When CoAlO3 (space group R-3) is calculated with r²SCAN+U, the modulus of rigidity is 161 GPa, the modulus of elasticity in tension is 401 GPa, the Poisson's ratio (μ) is 0.25, the crystal density is 5.21 g/cm3, the bulk modulus is 262 GPa and the universal anisotropy index (5G_V/GR + KV/KR − 6) is 0.15.